Within an independent-particle absorption spectrum (r²SCAN+rVV10, shifted to HSE06's gap), K2Te2 (dipotassium ditelluride) [Pbam] is found to have a calculated height of the onset of absorption above the band gap of 0.68 eV, a birefringence at 589 nm of 2.547 and a refractive index at 589 nm of 3.67.

IrNiO3 [R-3] was studied in Meep, on r²SCAN, where its wire-grid extinction ratio at 193 nm equals 24.2 dB and its wire-grid transmittance at 193 nm equals 33 %.

Within ensemble Monte Carlo (on r²SCAN's valleys corrected by HSE06), In3LiMgP4 [I222] (bands: hse06, direction: fastest, kelvin: 300, field: 100, length: 50) is found to have a maximum drift velocity of electrons of 1.95 10⁷ cm/s, a field at which electrons reach 90% of their maximum velocity of 18 kV/cm, a field at the electrons' peak velocity of 26 kV/cm, a fall of the electrons' velocity between the field of its maximum and twice that field of 24 %, a drift velocity of electrons at 100 kV/cm of 1.10 10⁷ cm/s and a mean energy of electrons at 100 kV/cm of 0.528 eV.

antiperovskite BInSc3 was studied in r2SCAN, where its net moment equals 0.00 μB per atom.

DyInPt [P-62m] was studied in anisotropic Eliashberg theory in r²SCAN, where its superconducting temperature by anisotropic Eliashberg theory in r2SCAN equals 3.9 K.

Within r²SCAN+rVV10, As8Cl8FGa8Ge2H9 [P3m1] is found to have an energy of formation of -0.59 eV per atom.

Within r2SCAN, Ir4NbSb4Sc2V [I-4] is found to have a volume of 19.9 Å³ per atom.

Within r2SCAN, PbSc2SeTe3 [Pnma] is found to have a density of 6.07 g/cm³, an energy above competing phases of 91 meV/atom and a cohesive energy of 4.10 eV/atom.

Cu2Nb4O11 [Cc] (temperature: 300) was studied in HSE06, where its lattice thermal conductivity along c at 300 K by the Boltzmann equation in HSE06 equals 2.66 W/(m K).

La2Bi12O14(TeO3)4TeSe2 [Fmm2] was studied in r²SCAN+rVV10, where its bulk modulus equals 61 GPa.

Within r2SCAN, the Ca3SnTe4 (100) surface [Pm-3m] is found to have a surface energy of 0.32 J/m².

Within r²SCAN+U, CsCuO [Cmcm] is found to have a shear modulus of 7.5 GPa and a Young's modulus of 20.3 GPa.

Within Boltzmann equation in PET-MAD, on a structure that the potential relaxed and DFT didn't, ScGa2RhO6 [P-3m1] (temperature: 300) is found to have a share of the lattice thermal conductivity that is tunnelling between modes at 300 K by the Boltzmann equation in a learned potential of 1.75 %, a share of the heat-carrying phonons' scattering that is by four-phonon collisions at 300 K by the Boltzmann equation in a learned potential of 4.3 %, a free path beyond which half of the heat is carried at 300 K by the Boltzmann equation in a learned potential of 69.1 nm, a lattice thermal conductivity along a at 300 K by the Boltzmann equation in a learned potential of 24.38 W/(m K), a lattice thermal conductivity along b at 300 K by the Boltzmann equation in a learned potential of 24.38 W/(m K) and a lattice thermal conductivity along c at 300 K by the Boltzmann equation in a learned potential of 14.69 W/(m K).

N2W3 [R-3m] was studied in r²SCAN, with independent particles, where its film's extinction coefficient k at 365 nm equals 2.03 and its film's refractive index n at 365 nm equals 3.17.

Within r²SCAN+rVV10, Ba5N10NbTi2Zr2 [P4] is found to have an energy of formation of -1.52 eV per atom.

Within r2SCAN, GaAlN2 [R3m] is found to have a density of 4.75 g/cm³, an energy above competing phases of 21 meV/atom and a cohesive energy of 5.12 eV/atom.

ScNb3O6 [P6322] was studied in r²SCAN, of the electrons alone, at long wavelengths, where its birefringence equals 1.024 and its refractive index equals 3.000.

Within r²SCAN+rVV10, PbSe2 [Pa-3] is found to have a shear modulus of 8 GPa and a Young's modulus of 22 GPa.

Within r2SCAN, CMoTc6 [R-3] is found to have a density of 10.76 g/cm³, an energy above competing phases of 90 meV/atom, a cohesive energy of 6.30 eV/atom and a states at Fermi level of 1.00 per eV per atom.

Within r2SCAN, Be2In2O7Si2 [Pc] is found to have a net moment of 0.00 μB per atom.

Within r2SCAN, OSn3Th5 [P63/mcm] is found to have a bulk modulus of 94 GPa.

Within harmonic phonons (r²SCAN, with PBEsol+U's Born charges), Fe6O12W [R-3] is found to have a lowest optical phonon at Γ (negative if imaginary) by r2SCAN of 126 cm⁻¹, a highest phonon at Γ without the LO shift by r2SCAN of 827 cm⁻¹, a lowest phonon among the waves that double the cell (negative if imaginary) by r2SCAN of 79 cm⁻¹, a most imaginary phonon (negative, or 0 if there is none) by r2SCAN of 0 cm⁻¹, a top of the phonon spectrum by r2SCAN of 832 cm⁻¹ and a mean phonon frequency by r2SCAN of 354 cm⁻¹.

Within Boltzmann equation in r²SCAN, GdMgRuB6 [P2/m] (remark: without scattering by electrons or spins; metallic, and in good metals electrons carry most of the heat; the lattice part leaves out scattering by electrons, so may be too high) is found to have a ratio of the best direction's lattice thermal conductivity to the worst's at 300 K by the Boltzmann equation in r2SCAN of 1.72, a lattice thermal conductivity in its worst direction at 300 K by the Boltzmann equation in r2SCAN of 14.68 W/(m K) and a mean lattice thermal conductivity in r2SCAN at 300 K of 19.0 W/(m K).

O6Si2W [C2/c] was studied in HSE06, on the structure from r²SCAN+U, of the electrons alone, at long wavelengths, where its birefringence equals 0.006 and its refractive index equals 1.802.